Computed values

[PBEsol+U] Sr3PbO4 (Pm-3m), lattice parameters set to Sr3CaO4 values: theoretical band gap E_g = 1.24 eV